Within PBE, RuCoAl2 (#107) (remark: doubtful: it includes the strain energy of another functional's geometry) is found to have a total energy minus that of the P4/mmm configuration in which 33% of pairs are unlike of -8.286 meV per atom.